Simulation summary

With r2SCAN, we obtain for Sr2Pt3ZnGa4 [#115] a real part of the relative permittivity at 633 nm of -9.6 and an optical dielectric constant (imaginary part, 633 nm) of 15.
With r2SCAN, we obtain for Li2Mg3Si2 [#160] a mean atoms-in-molecules (AIM) charge on Li of 0.85 e, a mean atoms-in-molecules (AIM) charge on Mg of 1.52 e and a mean atoms-in-molecules (AIM) charge on Si of -3.14 e.
Calculations on SrYCuTe2S [#63] with r2SCAN+rVV10 yield an electric field gradient (EFG) Vzz at sulfur nuclei of 5.54 ×10²¹ V/m², a η of the EFG at S of 0.46, a modulus of the sulfur nuclear quadrupole coupling e²Qq/h of 9.30 MHz and a frequency of the uppermost S NQR line of 4.81 MHz.
Calculations on BaIn2O4 [Pnma] with r2SCAN yield a G-modulus of 63.3 GPa, a modulus of elasticity in tension of 165 GPa, a Poisson's ratio of 0.30, a crystal density of 7.20 g/cm3, a K of 139 GPa and a universal anisotropy factor AU of 0.12.
Calculations on Nb2Ru2Zn [#63] with r2SCAN yield an average interband dielectric loss factor ε″ over the 800–2500 nm band of 39.
With r2SCAN+U, we obtain for KBaMnO4 [#62] a stiffness coefficient c11 of 89.1 GPa, a stiffness coefficient c12 of 36.5 GPa, a stiffness coefficient c13 of 39.3 GPa, a stiffness coefficient c22 of 87.0 GPa, a stiffness coefficient c23 of 32.9 GPa and a stiffness coefficient c33 of 91.1 GPa.
With r2SCAN, we obtain for Tb2Ir3Ge5 [#72] an orbital-resolved DOS at EF for Tb 5d (eV⁻¹ per Tb atom) of 0.41, an orbital-resolved DOS at EF for Ir 5d (eV⁻¹ per Ir atom) of 0.35, an orbital-resolved DOS at EF for Ge 4s (eV⁻¹ per Ge atom) of 0.032 and an orbital-resolved DOS at EF for Ge 4p (eV⁻¹ per Ge atom) of 0.23.
Calculations on the 57Fe Mössbauer spectrum of TiTcFeSb [F-43m] with r2SCAN yield a chemical isomer shift of Fe relative to metallic α-iron of 0.50 mm/s and a Fe quadrupole splitting of 0.00 mm/s.
Calculations on YGaO3 [R-3c] with r2SCAN + spin-orbit coupling yield a r2SCAN band gap with spin-orbit coupling of 4.94 eV.
Calculations on C4H12N6O4S2 [C2/c] with r2SCAN+rVV10 shifted to the HSE06 gap yield a calculated E_onset − Eg of 0.16 eV, an E_onset (direct absorption, α = 10/μm) of 3.21 eV, a 589 nm absorption coefficient due to k-conserving transitions of 0.00 per μm and an ideal solar cell efficiency η (thickness L = 0.5 μm, direct absorption) of 2.6 %.
With r2SCAN+rVV10 shifted to the HSE06 gap, we obtain for KErS2 [#166] (remark: 4f levels left out) an E_onset (direct absorption, α = 1/μm) of 4.09 eV, a calculated E_onset − Eg of 0.83 eV, an E_onset (direct absorption, α = 10/μm) of 4.15 eV, a 589 nm absorption coefficient due to k-conserving transitions of 0.00 per μm and an ideal solar cell efficiency η (thickness L = 0.5 μm, direct absorption) of 0.0 %.
With r2SCAN, we obtain for YbTaF7 [#11] a dNN(Ta–F) of 1.93 Å and a dNN(Yb–F) of 2.32 Å.
Calculations on Ca6SiBi2 [P-62m] with r2SCAN+rVV10 yield a calculated E_gap of 0.00 eV.
With r2SCAN+rVV10, we obtain for AuSn3P [P21/m] an electric field gradient (EFG) Vzz at phosphorus nuclei of 2.49 ×10²¹ V/m² and a η of the EFG at P of 0.51.
Calculations on KBrCl [#12] with r2SCAN+rVV10 shifted to the HSE06 gap yield an index of refraction at 589 nm for light polarized 19° from the c-axis of 1.56, a refractive index at 589 nm for light polarized along b of 1.56 and a n (λ = 589 nm, E at 17° to a) of 2.56.
Calculations on KAgPo [#129] with r2SCAN+rVV10 yield an electric field gradient (EFG) Vzz at potassium nuclei of 0.39 ×10²¹ V/m², a η of the EFG at K of 0.00, a modulus of the potassium nuclear quadrupole coupling e²Qq/h of 0.567 MHz, a frequency of the uppermost K NQR line of 0.283 MHz, an electric field gradient (EFG) Vzz at silver nuclei of 0.20 ×10²¹ V/m² and a η of the EFG at Ag of 0.00.